Computed values

1. Hf2Ti2NbN5 (R-3m), -1.2% biaxial strain in the (0001) plane: r²SCAN+SOC calculated band gap 0.00 eV
2. CaBi2Ta2O9 (I4/mmm): HSE06 hybrid DFT calculated band gap 3.54 eV
3. Ba3ScTi2O9 (P-3m1): r2SCAN meta-GGA calculated band gap 0.00 eV
4. C6H2B2Cl2Se4 (P-1), at 2 GPa: GW (G0W0 from r²SCAN) calculated band gap 4.51 eV
5. AuAgBr5 (C2/m): r²SCAN+D3(BJ) calculated band gap 0.00 eV
6. Mg8Pt4Pd2ZnCu (P2/m): r2SCAN meta-GGA calculated band gap 0.00 eV
7. MnAl2Ge (Cmcm), no spin: MS1 (remark: doubtful: it relaxed to a cell whose proportions differ from the given one's by over 8%) calculated band gap 0.00 eV
8. CuNCO (Pm): r²SCAN50 calculated band gap 5.31 eV
9. L12 TiRh3: MVS calculated band gap 0.00 eV; vs experiment: band gap 0 eV (a metal, no gap)
10. V3B2 (P4/mbm), +1.6% biaxial strain in the (001) plane, other dimensions held: r2SCAN meta-GGA calculated band gap 0.00 eV; vs experiment: unstrained V3B2 (P4/mbm): band gap 0 eV (metallic, no gap)
11. Ga2Al3P5 (Cm), +1.5% uniaxial strain along [100], other dimensions held: DFT (PBEsol) calculated band gap 1.42 eV
12. VPtS3Se (P3m1), spins alternating (10-10) planes: r²SCAN+D3(BJ) calculated band gap 0.00 eV
13. MgAu2F12 (P-4m2): B3LYP calculated band gap 3.54 eV
14. Co2Ni3Pt5Cu6 (P1), P1 order with 47% unlike pairs: DFT (PBEsol) calculated band gap 0.00 eV
15. Ba4CuAuBi2 (P4/mmm): r2SCAN meta-GGA calculated band gap 0.42 eV
16. CSe2 (P42/mnm), at 4 GPa, started as P42/mnm: PBE0 calculated band gap 2.53 eV
17. W5TiNi2 (P-4m2): HSEsol calculated band gap 0.00 eV
18. MoIr3Si5 (P3m1): DFT (PBEsol) calculated band gap 0.00 eV
19. Ti3S5Te (P31m), on the lattice of Hf3S5Te: HSE06+D3(BJ) calculated band gap 1.02 eV
20. CaSbO3 (R-3), on the lattice of CaBiO3: HSE06 hybrid DFT calculated band gap 2.30 eV
21. reidite (ZrSiO4) (I41/a), +0.75% biaxial strain in the (110) plane: CAM-B3LYP calculated band gap 9.33 eV; vs experiment: unstrained ZrSiO4 (amorphous): band gap 6.0 eV
22. Yb3InC (Pm-3m), -1.5% uniaxial strain along [111], other dimensions held: r2SCAN meta-GGA (remark: 4f levels left out) calculated band gap 0.00 eV
23. Hf3CdC2 (P63/mmc), +1.6% biaxial strain in the (11-20) plane: r2SCAN meta-GGA calculated band gap 0.00 eV
24. Ge6Se5Te (C2/m): BEEF-vdW calculated band gap 0.25 eV
25. Sc2S3 (Fddd): DD-PBE0 calculated band gap 1.95 eV; vs experiment: band gap 2.8 eV
26. RuAu5 (C2/m): HSE06 hybrid DFT calculated band gap 0.00 eV
27. CH5NO2 (Pc), at 2 GPa: HSE06+D3 calculated band gap 6.28 eV
28. NpMn2Si2 (I4/mmm): DFT-LDA calculated band gap 0.00 eV
29. kesterite Cu2ZnSnSe4, +4.5% shear strain between [100] and [001]: DFT (PBEsol) calculated band gap 0.00 eV; vs experiment: unstrained Cu2ZnSnSe4 (tetragonal, I-4): band gap 1.0 eV
30. C18H8N4Te2 (C2/m), -2% biaxial strain in the (001) plane: HSE06+D3(BJ) calculated band gap 0.00 eV
31. TlRbSn2O3 (R-3m): HSE06 hybrid DFT calculated band gap 1.30 eV
32. LaAuSe2 (Pc), on the lattice of LaAuS2: HSE06 hybrid DFT (remark: doubtful: a control may not isolate what it is meant to, or may not be quite as described) calculated band gap 2.21 eV